DFT results

Hf1 S1 Se1, neutral S-site vacancy in a sheet, 36 atoms per supercell, pure elements as reference by r2SCAN meta-GGA -> formation energy 4.0 eV
In4GaAl2As7 (space group R3m), neutral F interstitial, 42-atom cell, from the pure elements by r²SCAN+D3(BJ)-ATM -> formation energy -2.1 eV
Hf4 S1 Se9 Ta1 (space group #1), neutral Se-site vacancy (site 9 of 9), 30 atoms per supercell, pure elements as reference by r2SCAN meta-GGA (remark: doubtful: it includes the strain energy of another functional's geometry) -> formation energy 3.2 eV
Ga1 In1 P1 Sb1 (space group #24), neutral P on the Ga site, 32 atoms per supercell, pure elements as reference by r²SCAN+D3(BJ)+SOC (remark: doubtful: it includes the strain energy of another functional's geometry) -> formation energy 2.3 eV
Na3MoO3F3 (space group R3), neutral F vacancy, 30-atom cell, from the pure elements by r²SCAN+rVV10 -> formation energy 5.6 eV
Al1 Cu1 Ge1 (space group #216), neutral interstitial Al, 24 atoms per supercell, pure elements as reference by MACE-MPA-0 (machine-learned potential) -> formation energy 1.9 eV
In1 Ni5 P1 (space group #123), neutral In-site vacancy, 28 atoms per supercell, pure elements as reference by r2SCAN meta-GGA -> formation energy 3.2 eV
InGa2Al3As6 (space group Pmm2), neutral As vacancy (next to 2 Ga and 2 In), 24-atom cell, from the pure elements by WC (remark: doubtful: it includes the strain energy of another functional's geometry) -> formation energy 2.4 eV
F6 Li2 Mg1 Mn1 (space group #146), neutral Mg on the Mn site, 40 atoms per supercell, pure elements as reference by r²SCAN+rVV10 -> formation energy -2.8 eV
Ca1 Cu1 La1 Te3 (space group #63), neutral Ca-site vacancy, 36 atoms per supercell, pure elements as reference by r2SCAN meta-GGA -> formation energy 4.6 eV
Cr1 Pt3 Si4 Y2 (space group #115), neutral H interstitial defect, 30 atoms per supercell, pure elements as reference by r2SCAN meta-GGA -> formation energy 0.1 eV
Cs1 Cu2 K3 P2 (space group #6), neutral K-site vacancy (next to 2 Cs, 4 Cu, 5 K and 4 P), 32 atoms per supercell, pure elements as reference by DFT (PBEsol) -> formation energy 0.8 eV
Cd1 Hg2 S6 Zn3 (space group #156), neutral Hg-site vacancy (site 1 of 2), 48 atoms per supercell, pure elements as reference by DFT-LDA (remark: doubtful: it includes the strain energy of another functional's geometry) -> formation energy 2.4 eV
Ag11CuSn3Sb (space group Pmm2), neutral Sn vacancy (next to 12 Ag), 32-atom cell, from the pure elements by DFT (PBEsol) -> formation energy 1.4 eV
Al1 Ga1 S2 Se1 (space group #8), neutral Ga on the Al site, 30 atoms per supercell, pure elements as reference by r²SCAN+D3(BJ)-ATM -> formation energy 1.0 eV
Nb1 Ru6 Ta2 Ti3 (space group #107), neutral Ru on the Ti site (site 3 of 3), 24 atoms per supercell, pure elements as reference by HSE06 hybrid DFT (remark: doubtful: it includes the strain energy of another functional's geometry) -> formation energy 1.5 eV
C3 Mo1 Si2 (space group #186), neutral Cu interstitial defect, 48 atoms per supercell, pure elements as reference by HSE06 hybrid DFT (remark: doubtful: it includes the strain energy of another functional's geometry) -> formation energy 3.3 eV
B1 Ir2 Ni1 Sc1 (space group #123), neutral B-site vacancy, 30 atoms per supercell, pure elements as reference by DFT (PBEsol) -> formation energy 0.5 eV
Ge1 Ni14 V1 (space group #123), neutral Ni-site vacancy (site 2 of 5), 32 atoms per supercell, pure elements as reference by DFT (PBEsol) -> formation energy 1.4 eV
Al3 Ca1 Fe2 (space group #63), neutral Al-site vacancy (7-fold site), 24 atoms per supercell, pure elements as reference by PET-OMat-S (machine-learned potential) -> formation energy 2.6 eV
Ag3 O8 Pd1 Sc3 (space group #12), neutral Sc-site vacancy (site 1 of 2), 30 atoms per supercell, pure elements as reference by DFT (PBEsol) (remark: doubtful) -> formation energy 11.7 eV
Cu6 La2 P3 (space group #157), neutral P on the Cu site (7-fold site), 33 atoms per supercell, pure elements as reference by DFT (PBEsol) -> formation energy 0.3 eV
InAl3As3Sb (space group P3m1), neutral As-on-In antisite, 32-atom cell, from the pure elements by DFT (PBEsol) -> formation energy 1.5 eV
Pb3 S3 Se1 Sn1 (space group #8), neutral Se on the Sn site (next to 3 S and 3 Se), 48 atoms per supercell, pure elements as reference by optB88-vdW -> formation energy 2.0 eV
Au2 Cu1 Sc3 Zn3 (space group #157), neutral Sc on the Au site, 27 atoms per supercell, pure elements as reference by BEEF-vdW (remark: doubtful: it includes the strain energy of another functional's geometry) -> formation energy 2.7 eV
Mg1 S2 Se2 Zn3 (space group #156), neutral S-site vacancy (site 2 of 4), 64 atoms per supercell, pure elements as reference by DFT-LDA (remark: doubtful: it includes the strain energy of another functional's geometry) -> formation energy 4.3 eV
Hg1 S3 Te2 Zn4 (space group #8), neutral interstitial Te, 30 atoms per supercell, pure elements as reference by SevenNet-0 (machine-learned potential) -> formation energy 2.0 eV
As3 La2 P1 Pd4 (space group #115), neutral Pd-site vacancy (site 2 of 3), 40 atoms per supercell, pure elements as reference by DFT (PBEsol) -> formation energy 1.3 eV
Nb6WZn (space group I4/mmm), neutral W vacancy, 32-atom cell, from the pure elements by r²SCAN+SOC -> formation energy 2.2 eV
HfTaNb (space group P3m1), neutral Hf-on-Nb antisite, 27-atom cell, from the pure elements by r2SCAN meta-GGA -> formation energy 0.2 eV
Hf3Pt2PdZnIn2 (space group Cm), neutral Zn interstitial, 27-atom cell, from the pure elements by DFT (PBEsol) (remark: doubtful: it relaxed to a cell whose proportions differ from the given one's by over 8%) -> formation energy 2.4 eV
Al1 Bi1 Mg2 O6 (space group #146), neutral Mg-site vacancy (site 2 of 2), 40 atoms per supercell, pure elements as reference by PBEsol+D3(BJ) (remark: doubtful: it includes the strain energy of another functional's geometry) -> formation energy 9.2 eV